trigonal CsRb2Sn3I9 (#164) was studied in PET-OMAD-S (machine-learned potential), where its ΔEf equals -1.0 eV per atom.